First-principles data

When magnesium in Im-3m, cubic is calculated with MACE-MPA-0 (machine-learned potential), the energy with respect to the hexagonal close-packed structure is 24.75 meV atom⁻¹.

When fcc silver is calculated with TPSS (remark: doubtful: it includes the strain energy of another functional's geometry), the energy with respect to the hexagonal close-packed structure is -2.20 meV atom⁻¹.

We ran PBEsol on ruthenium in Im-3m, cubic (remark: doubtful: it includes the strain energy of another functional's geometry) and found that its energy with respect to the hexagonal close-packed structure is 683.0 meV atom⁻¹.